Simulation summary

GGA-PBEsol run on kesterite-type copper zinc tin sulfide, W-for-Sn substitution, 1 of 4 replaced finished: maximum local spin moment = 0.950 Bohr magnetons
HLE17 run on CoB2SnO6 in R-3 finished: maximum local spin moment = 2.697 Bohr magnetons
HSE run on (100) BaY2NiO5 surface in Immm, film thickness 5.6 Å (remark: not the ground state; doubtful: two programs disagree under PBEsol) finished: maximum local spin moment = 1.706 Bohr magnetons
r²SCAN run on (11-20) SrMnF6 surface in R-3m, film thickness 10.7 Å finished: maximum local spin moment = 2.561 Bohr magnetons
GGA-PBEsol run on potassium tetrafluoroargentate(III) in I4/mcm, neutral native Ag interstitial, 24-site supercell finished: maximum local spin moment = 0.126 Bohr magnetons
HSE06+D3(BJ) run on C3N in Cmmm, neutral N-site vacancy, 32-site supercell (remark: doubtful: differences from other cells or methods may come from unequal k-meshes, smearings or other settings) finished: maximum local spin moment = 1.953 Bohr magnetons
LDA run on Ta8CrCo15 in R-3m (remark: doubtful) finished: maximum local spin moment = 0.000 Bohr magnetons
HISS run on SrMnZrN3, (110) thin film, thickness ≈ 9 Å, indices referred to the ordered cell, Ba substituted for the outermost Sr finished: maximum local spin moment = 2.964 Bohr magnetons
HSE run on (10-10) VMoF6 surface in R-3, film thickness 4.5 Å finished: maximum local spin moment = 1.977 Bohr magnetons
LDA+U+SOC run on plutonium triiodide in Cmcm (remark: doubtful: differences from other cells or methods may come from unequal k-meshes, smearings or other settings) finished: maximum local spin moment = 4.652 Bohr magnetons, maximum absolute site-resolved orbital moment m_orb = 3.919 Bohr magnetons
GGA-PBEsol run on post-perovskite MgGeO3 in Cmcm, C substituting for O (4-fold site), 1 in 30 (remark: doubtful: two programs disagree under PBEsol) finished: maximum local spin moment = 1.004 Bohr magnetons
PBEsol+SOC run on BaOsTeO6 in P312 (remark: doubtful: the moment doesn't fit the electron count, so bands are partly filled on this k-mesh) finished: maximum local spin moment = 1.361 Bohr magnetons, maximum absolute site-resolved orbital moment m_orb = 0.022 Bohr magnetons
GGA-PBEsol run on CmSe2 in P4/nmm, Br substituting for Se (8-fold site), 1 in 16 finished: maximum local spin moment = 6.661 Bohr magnetons
GGA-PBEsol run on (11-20) CsCrVCl6 surface in P312, film thickness 6.2 Å finished: maximum local spin moment = 3.249 Bohr magnetons
r²SCAN run on CoC4N2H4Cl2 in Cmmm, sheet, 3 layers finished: maximum local spin moment = 2.611 Bohr magnetons
GGA-PBEsol run on K2NaCuF6 in Fm-3m finished: maximum local spin moment = 1.126 Bohr magnetons
LDA+U run on BaMnCO3F2 in P6_3/m finished: maximum local spin moment = 4.621 Bohr magnetons
GGA-PBEsol run on CoI2O6 in P21, (001) surface, 9.3 Å film finished: maximum local spin moment = 2.432 Bohr magnetons
LDA run on Mg6Cd9BiSe14 in Cm (remark: doubtful) finished: maximum local spin moment = 0.071 Bohr magnetons
GGA-PBEsol run on CaTi2O4-type magnesium aluminum oxide, Se-for-Al substitution, 1 of 12 replaced (remark: doubtful: differences from other cells or methods may come from unequal k-meshes, smearings or other settings) finished: maximum local spin moment = 0.229 Bohr magnetons
r²SCAN+SOC run on Sc2V2O7 in C2/m finished: maximum local spin moment = 1.020 Bohr magnetons, maximum absolute site-resolved orbital moment m_orb = 0.018 Bohr magnetons
GGA-PBEsol run on Fe2P2O7, (010) film, about 12 Å thick, with Co for the outermost Fe finished: maximum local spin moment = 3.508 Bohr magnetons
SOGGA run on orthorhombic gadolinium scandate finished: maximum local spin moment = 6.785 Bohr magnetons
r²SCAN run on (11-20) MnNiF6 surface in R-3, film thickness 12.4 Å finished: maximum local spin moment = 2.833 Bohr magnetons
HSEsol run on CoAg2Cu in Pmm2, Mn-for-Cu substitution, 25% Mn doping finished: maximum local spin moment = 4.418 Bohr magnetons
HSE12s run on GdCuS2 in P2_1/c finished: maximum local spin moment = 7.037 Bohr magnetons
HSE12s run on SrNiF4, (010) thin film, film thickness ~7 Å, plane indexed on the ordered lattice (remark: not the ground state) finished: maximum local spin moment = 1.824 Bohr magnetons
HSE03 run on (100) Ca2CuFeO3Se surface in P4/nmm, film thickness 9.5 Å finished: maximum local spin moment = 4.041 Bohr magnetons
r²SCAN run on NiTeO4 in P2_1/c finished: maximum local spin moment = 1.677 Bohr magnetons
r²SCAN run on (001) vanadium(III) oxyfluoride surface in P4_12_12, film thickness 6.1 Å finished: maximum local spin moment = 1.749 Bohr magnetons
r²SCAN run on BaCuCrTe3 in P21/m, (010) surface, 4.2 Å film finished: maximum local spin moment = 3.428 Bohr magnetons
LDA+U run on CaMo2O4 in Imma finished: maximum local spin moment = 1.430 Bohr magnetons